Calculated properties

## Ti5Mn4Ga (P4/mmm, No. 123)
r²SCAN results
average Bader volume per Ti atom: 10.5 Å³
average Bader volume per Mn atom: 17.1 Å³
average Bader volume per Ga atom: 18.9 Å³

## BaAs2O6 (P-31m, No. 162)
r²SCAN results
average Bader volume per Ba atom: 25.7 Å³
average Bader volume per As atom: 6.0 Å³
average Bader volume per O atom: 14.0 Å³

## La2Co2SnGeC (Cm, No. 8)
r²SCAN results
average Bader volume per La atom: 22.2 Å³
average Bader volume per Co atom: 15.2 Å³
average Bader volume per Sn atom: 26.4 Å³
average Bader volume per Ge atom: 22.9 Å³
average Bader volume per C atom: 12.8 Å³

## TiGeSi (Cmcm)
r²SCAN results
average Bader volume per Ti atom: 10.2 Å³
average Bader volume per Ge atom: 18.8 Å³
average Bader volume per Si atom: 16.4 Å³

## YSc5Ga3 (P63/mcm, No. 193)
r²SCAN results
average Bader volume per Y atom: 18.0 Å³
average Bader volume per Sc atom: 14.0 Å³
average Bader volume per Ga atom: 34.4 Å³

## ZnGa2Se2S2 (P1, No. 1)
r²SCAN results
average Bader volume per Zn atom: 14.0 Å³
average Bader volume per Ga atom: 13.5 Å³
average Bader volume per Se atom: 30.7 Å³
average Bader volume per S atom: 27.9 Å³

## Ba3AlS4Br (Pnma)
r2SCAN+rVV10 results
average Bader volume per Ba atom: 26.6 Å³
average Bader volume per Al atom: 4.8 Å³
average Bader volume per S atom: 32.9 Å³
average Bader volume per Br atom: 35.5 Å³

## ScCrMn (I212121, No. 24)
r²SCAN results
average Bader volume per Sc atom: 12.9 Å³
average Bader volume per Cr atom: 20.4 Å³
average Bader volume per Mn atom: 20.7 Å³